Computed values

Crystal  Space group  System  Functional  Remark  Result
amorphous InGaZnO4 of low density (4.75 g/cm³)  -  Ga atom (neighbours O at 1.81, 1.89 and 1.97 Å; H at 1.53 Å; nearest metal In at 3.09 Å; 1.53 Å from the defect) at interstitial H (charge -1; as H on metal; nearest metals Ga at 1.5 Å, Ga at 3.2 Å and In at 4.0 Å)  r2SCAN ΔSCF  not checked against measurements; a learned potential made the glass; usually not the lowest form at this charge; without the cell's charged background, about 0.2 eV higher per unit of positive charge  Ga 2p chemical shift in binding energy, referenced to the average of all Ga sites in the defect-free film -0.03 eV
adsorbate-free (111) surface of CoSi2 with Si/Co/Si as its top three atomic layers  -  surface Co atom (bonded to 7 Si, and to Mo of the adsorbate; 0.2 Å below the adsorbate-free surface's top heavy atom) beside reacted MoF6 (split into F4Mo (on Co and Si) and 2 × F (on Si)), 0.91 nm⁻² coverage  r2SCAN ΔSCF on r2SCAN+rVV10 geometries  its lab check passed, but had no case like this; its calibration, in a metal, may not carry over; other products may be lower  EB(Co 2p3/2) (EF = 0, calibrated to one experimental line) 779.11 eV
gas-phase reaction SrCp2 + H2O → SrCp(OH) + CpH  -  -  CCSD(T)//PBE0-D3(BJ)  not checked against measurements  ΔH_rxn at 298 K 68.6 kJ mol⁻¹
amorphous In-Ga-Zn oxide (In:Ga:Zn = 3:2:1)  -  In atom (bonded to 6 O at 2.11 to 2.39 Å), defect-free, quenched sample 1  LAK on r2SCAN geometries  such values missed their lab check, which had only other elements; a learned potential made the glass  QCC C_Q for In-115 165 MHz
clean TiN (100) facet  -  reaction Ru(dmbd)(CO)3 → Ru(CO)3* + dmbd* (Ru(dmbd)(CO)3 = tricarbonyl(2,3-dimethylbutadiene)ruthenium) at a full inhibitor layer of aniline (bound by aniline → C6H6N* + ½ H2; 4.5 per nm²), in-plane cell area 1.78 nm², pressure of the gas 10 Pa  transition-state theory on rev-vdW-DF2//r2SCAN+rVV10  not checked against measurements; from a constrained structure, not a true saddle; its electronic state is in doubt; the inhibitors move aside, over an unknown barrier; with estimated vibrations  log10 k_fwd (k_fwd in s⁻¹, adsorbed reactant) at 250 °C -48.1
β-Si3N4(0001) with 6.0 NH2 and 6.0 NH per nm²  -  F atom (in F5Mo; bonded to Mo; 4.0 Å above the adsorbate-free surface's top heavy atom) of reacted MoF6 (split into F5H2MoN (with NH2 from the slab, with no bond to the surface) and F (on Si)), coverage 0.67 per nm²  PBEsol ΔSCF on r2SCAN+rVV10 geometries  its lab check passed, but had no case like this; other products may be lower; less sure, as electrons probably drifted into a level that the hole pulls down; a charge-transfer final state, so the main line may lie higher  F 1s core-electron binding energy (CEBE) from the adsorbate-free substrate's vacuum level on a scale anchored to one measured line 688.35 eV
MgO  -  platinum replacing magnesium (PtMg), [defect] = 1×10²⁰ cm⁻³, q = +2, ignoring scattering from mobile carriers  HSE06 (partly with r2SCAN force constants) + T-matrix and Boltzmann transport  the same calculation in r2SCAN missed its lab check on dopants that give free carriers; the defect's scattering is probably a little low  average phonon-defect relaxation rate 1/τ at 2 THz, force-constant change only 0.023 ns⁻¹; average phonon-defect relaxation rate 1/τ at 3 THz, force-constant change only 0.18 ns⁻¹; average phonon-defect relaxation rate 1/τ at 4 THz, force-constant change only 0.67 ns⁻¹; average phonon-defect relaxation rate 1/τ at 6 THz, force-constant change only 8.8 ns⁻¹; average phonon-defect relaxation rate 1/τ at 8 THz, force-constant change only 58 ns⁻¹; average phonon-defect relaxation rate 1/τ at 12 THz, force-constant change only 170 ns⁻¹
second transition state in the aqueous oxidation of the Si-Si bond of SiH3-SiH3 (a cluster model of silicon) by H2O2  -  3 further explicit waters, etchant at 1 mol/L, multistep oxidation; at this point: Si-O forms, Si-Si breaks, O-O breaks and H transfer  ωB97M-V/SMD//B3LYP-D4  -  Wiberg bond index of the Si–Si bond to the leaving group 0.75; net atomic charge of the silicon centre from intrinsic atomic orbitals 0.64 e; IAO charge on the leaving Si 0.32 e
O2Si  P3_121  alpha-quartz form, [0001] tensile test, cell otherwise relaxed  HSE06 on r2SCAN geometries  past the first instability in r2SCAN; on a coarse k-mesh that may miss the band edges  bandgap at the r2SCAN peak stress 2.02 eV
4H-CSi  -  phosphorus replacing carbon (PC), 4H structure, k site of the C sublattice, defect charge +1, 1e20 defects per cm³, phonon-carrier scattering excluded  PBEsol (partly with r2SCAN force constants) + T-matrix and Boltzmann transport  the same calculation in r2SCAN missed its lab check on dopants that give free carriers  average phonon-defect scattering rate at 2 THz due to the mass difference only 0.039 ns⁻¹; average phonon-defect scattering rate at 3 THz due to the mass difference only 0.21 ns⁻¹; average phonon-defect scattering rate at 4 THz due to the mass difference only 0.78 ns⁻¹; average phonon-defect scattering rate at 6 THz due to the mass difference only 6.4 ns⁻¹; average phonon-defect scattering rate at 8 THz due to the mass difference only 29 ns⁻¹; average phonon-defect scattering rate at 12 THz due to the mass difference only 15 ns⁻¹
ZrSi2-type HfSi2  -  (010) surface orientation, in-plane transport direction orthogonal to [001], no grain boundaries, purely diffuse surface scattering  r2SCAN + a Boltzmann size-effect model  not checked against measurements; its bulk resistivity comes from a calculation that missed its lab check  thin-film resistivity at 295 K and 5 nm thickness 23.3 μΩ-cm; thin-film resistivity at 295 K and 10 nm thickness 18.8 μΩ-cm; thin-film resistivity at 295 K and 20 nm thickness 16.3 μΩ-cm
SiIN(CH3)2* dissociation to SiN(CH3)2* + I* over Si-terminated HfSi(210) (lattice constants b < c < a)  -  -  harmonic transition-state theory on rev-vdW-DF2  this method missed its lab check on barriers; no saddle was found on the path  log10 of the forward rate constant in s⁻¹ at 200 °C 11.2; log10 of the forward rate constant in s⁻¹ at 300 °C 11.6; log10 of the forward rate constant in s⁻¹ at 400 °C 11.9; log10 of the reverse reaction rate per site in s⁻¹ at unit coverages and 300 °C 10.3
gas-phase ligand-exchange reaction ScCl3 + SiH(CH3)3 → ScHCl2 + SiCl(CH3)3  -  -  CCSD(T)//ωB97X-D3(BJ)  not checked against measurements  ΔrH(298 K) 111.7 kJ mol⁻¹
free-standing h-BN monolayer with an Hf adatom  -  -  DFT-HSE06  such values missed their lab check  (+2/+1) defect level above the top of the valence band -1.08 eV; position of the +2/+1 defect transition level relative to E_vac -7.65 eV; (+1/0) defect level above the top of the valence band 2.22 eV; position of the +1/0 defect transition level relative to E_vac -4.34 eV; (0/-1) defect level above the top of the valence band 5.18 eV; position of the 0/-1 defect transition level relative to E_vac -1.39 eV
bare W(110)  -  ordered monolayer of the sulfonic acid C12H26O3S (R-SO3H → RSO3* + ½ H2, R = dodecyl), 4.04 molecules per nm², 2 per cell  BEEF-vdW on rev-vdW-DF2 geometries  this kind of calculation missed its lab check; such changes were mostly too negative  Φ_coated − Φ_uncoated -3.15 eV
GeSi  F-43m  primary Si recoil, 144-atom cell, T = 0 K, struck atom bound to 4 Ge atoms, initial momentum tilted about 3° from [-1-1-1] and 68° from the direction of a bonding partner, Ge atom 4.1 Å forward along the recoil axis at a lateral offset of 2.1 Å  r2SCAN molecular dynamics  not checked against measurements; from the kinematics of one head-on collision with a free atom  kinematic threshold energy Eth of incident Xe ions for any lasting lattice damage 16.4 eV; threshold electron energy for any lasting knock-on damage 110 keV